A Si atom (in H3OSi; bonded to 2 H and O, and to 2 O of the surface) of the adsorbed product of the step O-SiH2(NEt2)* + H2O → O-SiH2(OH)* + HNEt2 (earlier: SiH2(NEt2)2 binds at O-H and loses NEt2 as HNEt2) on hydroxylated m-HfO2(-111) slab with 2.3 singly coordinated and 2.3 bridge-bonded OH groups per nm² of surface (coverage 0.76 per nm²) was studied in HSE06 ΔSCF on r2SCAN+rVV10 geometries (remark: its lab check passed, but had no case like this; the product may have lower forms), where its core-level Si 2p3/2 binding energy (from the vacuum level of the adsorbate-free surface, calibrated to one measured line) equals 106.72 eV.
An O atom (bonded to 2 In and 1 Zn at 1.97 to 2.11 Å) in a-In–Ga–Zn–O with cation ratio In:Ga:Zn = 2:3:1 (defect-free, quenched sample 7) was studied in r2SCAN (remark: such values missed their lab check; a learned potential made the glass), where its quadrupole coupling C_Q of ¹⁷O equals 3.71 MHz and its field-gradient asymmetry η equals 0.76.